When Al6As5Sb [P3m1] is calculated with GGA-PBEsol, the polycrystalline shear wave velocity is 3.121 km s⁻¹ and the Debye temperature derived from elastic moduli is 359.3 K.